Computed values

missing aluminum atom near the interface of Al₀.₂₅Ga₀.₇₅N coherently grown on GaN(0001), 1.6 Å from interface 1 toward the Al₀.₂₅Ga₀.₇₅N interior, Ga-face ((0001)) GaN abutting Al₀.₂₅Ga₀.₇₅N, 4 N neighbour shell; HSE (remark: one site in one model; a metastable level; the defect moves or rebonds away from this site; a broken-symmetry spin state; this method missed its lab check; includes rebonding); vertical CTL from q = +2 to q = +1 with respect to the GaN VBM: 2.02 eV; E_relax after vertical transition (+2 → +1): 1.04 eV; mass-weighted distortion ΔQ (+2/+1): 12.1 amu^½ Å
V_O near the Al₂SiO₅/GaN(0001) interface, depth 5.0 Å in a-Al₂SiO₅ from interface 1 (Ga-face GaN (0001) against Al₂SiO₅), site coordinated by 2 Al and 1 Si; HSE (remark: one site in one model; a metastable level; this method missed its lab check; includes rebonding); vertical CTL from q = 0 to q = +1 with respect to the GaN VBM: -0.03 eV; E_relax after vertical transition (0 → +1): 2.01 eV; mass-weighted distortion ΔQ (+1/0): 16.6 amu^½ Å
V_N near the Si₃N₄/GaN(11̄00) interface, layer: amorphous Si₃N₄, distance from interface 2: 2.5 Å, bonded atoms: 3 Si; HSE (remark: one site in one model; this method missed its lab check); vertical CTL from q = +1 to q = 0 with respect to the GaN VBM: 3.79 eV; E_relax after vertical transition (+1 → 0): 0.70 eV; vertical CTL from q = 0 to q = +1 with respect to the GaN VBM: 2.35 eV; E_relax after vertical transition (0 → +1): 0.74 eV; mass-weighted distortion ΔQ (+1/0): 2.0 amu^½ Å
V_N near the SiO₂/GaN(11̄00) interface, d = 3.3 Å from interface 1 into GaN, NN: 4 Ga; HSE (remark: one site in one model; a metastable level; this method missed its lab check); vertical CTL from q = +2 to q = +1 with respect to the GaN VBM: 1.57 eV; E_relax after vertical transition (+2 → +1): 1.03 eV; vertical CTL from q = +1 to q = +2 with respect to the GaN VBM: -0.22 eV; E_relax after vertical transition (+1 → +2): 0.76 eV; mass-weighted distortion ΔQ (+2/+1): 3.8 amu^½ Å